Q: What does GGA-PBEsol give for Y2VFeO2Se4 (C2/m)?
A: The energy of mixing from YVOSe2 and YFeOSe2 in the C2/m structure is -41.25 meV/atom, the Poisson's ratio (Hill average) is 0.256, the longitudinal speed of sound in a polycrystal is 5.352 km/s, the transverse speed of sound in a polycrystal is 3.067 km/s and the elastic Debye temperature is 400.7 K.